Simulation summary

InGaZnO4 with an amorphous structure, O atom (bonded to 1 In and 2 Ga at 1.81 to 2.09 Å), undefected host, quenched structure no. 5 by r2SCAN with semicore states (remark: such values missed their lab check; a learned potential made the glass) -> quadrupole coupling C_Q of ¹⁷O 5.42 MHz
Si(100)-(2×1), with one NH2 and one H on each dimer, and every NH2 on the same side of the row, full inhibitor layer of aniline (bound by aniline → C6H6N* + H*, opening a bond of the surface), 1.18 nm² cell, 2.5 molecules per nm² by ωB97M-V//r2SCAN+rVV10 (remark: r2SCAN+rVV10 missed its lab check on layers' densities and losses; this layer may not form) -> mean reaction energy per molecule -0.91 eV, reaction energy of putting back the most weakly held molecule -0.90 eV
tungsten (110) surface with an ordered (2×1) oxygen adlayer in three-fold hollows at half-monolayer coverage, (dimethylamino)trimethylsilane adsorbed, 1.13 nm² surface unit cell by rev-vdW-DF2//r2SCAN+rVV10 (remark: not checked against measurements) -> molecular adsorption energy (negative if bound) -0.71 eV
monoclinic gallium oxide, C-C pair (C_O–C_O), charge -1, spin 1/2, on the O site with 3 Ga at a mean 1.87 Å and the O site with 3 Ga at a mean 1.87 Å, about C2h symmetry, nucleus: O with 3 Ga at 1.83 to 1.95 Å, 3.13 Å from the atom with the most spin, mean of 4 alike by DD-PBE0 on HSE06 geometries -> isotropic ¹⁷O hyperfine coupling a -12.8 MHz, axial ¹⁷O hyperfine coupling b (A∥ = a + 2b) -3.18 MHz, quadrupole coupling eQVzz/h of ¹⁷O 6.67 MHz, net spin on the atom (in its Voronoi cell) 0.019 electrons